Computed values

HSE06 hybrid DFT gives the O–N complex (O_P–N_P) in 3C-GaP (charge 0, spin 1/2, about Cs symmetry, nucleus: Ga with 4 P at 2.36 Å, 3.89 Å from the atom with the most spin, mean of 2 alike) (remark: the isotropic part lacks core polarization) a ⁶⁹Ga principal hyperfine coupling constant (smallest in magnitude) of 72.8 MHz, a ⁶⁹Ga principal hyperfine coupling constant (second largest in magnitude) of 74.5 MHz and a ⁶⁹Ga A-tensor eigenvalue of largest magnitude of 87.4 MHz.

HSE06 hybrid DFT gives the vacancy–Be complex (V_N–Be_Ga) in wurtzite GaN (space group P6_3mc) (charge +1, spin 1/2, about C3v symmetry, nucleus: Ga with 4 N at 1.94 to 1.97 Å, 5.26 Å from the atom with the most spin, mean of 3 alike) (remark: this charge is never the stable one; rough, as it's sensitive to the k-mesh; the isotropic part lacks core polarization) a ⁶⁹Ga principal hyperfine coupling constant (smallest in magnitude) of 13.1 MHz, a ⁶⁹Ga principal hyperfine coupling constant (second largest in magnitude) of 13.2 MHz and a ⁶⁹Ga A-tensor eigenvalue of largest magnitude of 14.7 MHz.

HSE06 hybrid DFT gives the O–Ga complex (O_i–Ga_Al) in alpha-Al2O3 (charge +1, spin 1/2, about C1 symmetry, nucleus: Ga with 5 O at 1.82 to 2.07 Å, part of the defect, 2.5 Å from the atom with the most spin) (remark: the isotropic part lacks core polarization) a ⁶⁹Ga principal hyperfine coupling constant (smallest in magnitude) of -9.73 MHz, a ⁶⁹Ga principal hyperfine coupling constant (second largest in magnitude) of -10.9 MHz and a ⁶⁹Ga A-tensor eigenvalue of largest magnitude of -12.5 MHz.